Calculations on the elementary step BH₂N(C(CH₃)(NCH₃))(CH₃)* → BH₂* + Me-amd* on the (10-11) surface of ruthenium (Me-amd: N,N'-dimethylacetamidinate) with harmonic transition-state theory on rev-vdW-DF2 (remark: this method missed its lab check on barriers) yield a base-10 logarithm of the forward reaction rate constant in s⁻¹ at 200 °C of 2.2, a base-10 logarithm of the forward reaction rate constant in s⁻¹ at 300 °C of 4.2, a base-10 logarithm of the forward reaction rate constant in s⁻¹ at 400 °C of 5.6, a log10(k_rev/s⁻¹) at 300 °C, per site at unit coverages of 2.8 and a base-10 logarithm of the reactive sticking coefficient at 300 °C of 0.0.
With harmonic transition-state theory on optB88-vdW//rev-vdW-DF2, we obtain for the dissociation step *MoO(OH)Cl₂ → *MoOCl₂ + *OH on the (110) facet of Mo (remark: the same calculation in rev-vdW-DF2 missed its lab check on barriers; the saddle has no imaginary mode on a rigid slab; further bonds break past the saddle) a base-10 logarithm of the forward reaction rate constant in s⁻¹ at 200 °C of 8.3, a base-10 logarithm of the forward reaction rate constant in s⁻¹ at 300 °C of 9.1, a base-10 logarithm of the forward reaction rate constant in s⁻¹ at 400 °C of 9.7 and a log10(k_rev/s⁻¹) at 300 °C, per site at unit coverages of 6.3.